Computed values

When an ordered monolayer of the amine C10H6F17N (R-NH2 → RNH2*, R = 1H,1H,2H,2H-perfluorodecyl) on unmodified palladium (111) (coverage 2.54 molecules nm⁻², 1 per surface cell) is calculated with rev-vdW-DF2 (remark: r2SCAN+rVV10's magnetism here may be an artefact), the number of tail bonds in the gauche conformation is 0 per cell, the mean number of adsorbate–substrate bonds is 1 per molecule and the d(N_mol–Pd_surf) is 2.14 angstrom.

We ran rev-vdW-DF2 on an ordered monolayer of the sulfonic acid C18H38O3S (R-SO3H → RSO3* + H*, R = octadecyl, H* on a surface anion) on unpassivated (110) face of rutile-structured GeO2 (coverage 3.74 molecules nm⁻², 2 per surface cell) (remark: sensitive to the slab's thickness) and found that its number of tail bonds in the gauche conformation is 0 per cell, its mean number of adsorbate–substrate bonds is 1.5 per molecule and its bond length ⟨r(O_mol–Ge_surf)⟩ is 2.00 angstrom.

When an ordered monolayer of the phosphonic acid C12H27O3P (R-PO(OH)2 → RPO3* + H2, R = dodecyl) on bare Ag(111) (3.97 molecules per nm², 2 per cell) is calculated with rev-vdW-DF2, the number of tail bonds in the gauche conformation is 0 per cell, the mean number of adsorbate–substrate bonds is 4.5 per molecule and the bond length ⟨r(O_mol–Ag_surf)⟩ is 2.29 angstrom.

We ran rev-vdW-DF2 on an ordered monolayer of the phosphonic acid C8H19O3P (R-PO(OH)2 → RPO3H* + ½ H2, R = octyl) on bare WC(0001), ending in W (coverage 3.9 molecules nm⁻², 2 per surface cell) and found that its number of tail bonds in the gauche conformation is 0 per cell, its mean number of adsorbate–substrate bonds is 3 per molecule and its bond length ⟨r(O_mol–W_surf)⟩ is 2.26 angstrom.

We ran rev-vdW-DF2 on an ordered monolayer of the silanetriol C11H26O4Si (O-H* + R-Si(OH)3 → O-Si(OH)2R* + H2O, R = 11-hydroxyundecyl) on 4H-polytype SiC(0001) with every topmost Si atom bearing one OH (coverage 4.88 molecules nm⁻², 2 per surface cell) (remark: on the hexagonally stacked one of this polytype's two terraces; the silanes aren't cross-linked) and found that its number of tail bonds in the gauche conformation is 0 per cell, its mean number of adsorbate–substrate bonds is 1 per molecule and its bond length ⟨r(Si_mol–O_surf)⟩ is 1.67 angstrom.

We ran rev-vdW-DF2 on an ordered monolayer of the carboxylic acid C12H25NO2 (R-COOH → RCOO* + ½ H2, R = 11-aminoundecyl) on unmodified tungsten (110) (coverage 4.04 molecules nm⁻², 2 per surface cell) (remark: a carboxylate has bent over, and binds through its carbon too) and found that its number of tail bonds in the gauche conformation is 0 per cell, its mean number of adsorbate–substrate bonds is 4 per molecule, its bond length ⟨r(O_mol–W_surf)⟩ is 2.15 angstrom and its bond length ⟨r(C_mol–W_surf)⟩ is 2.45 angstrom.

When an ordered monolayer of the amine C18H39N (R-NH2 → RNH2*, R = octadecyl) on bare CoSi2(111), ending in a Si-Co-Si trilayer (coverage 5.47 molecules nm⁻², 2 per surface cell) is calculated with rev-vdW-DF2 (remark: not every molecule is bonded to the surface), the number of tail bonds in the gauche conformation is 0 per cell, the mean number of adsorbate–substrate bonds is 0.5 per molecule and the d(N_mol–Si_surf) is 1.97 angstrom.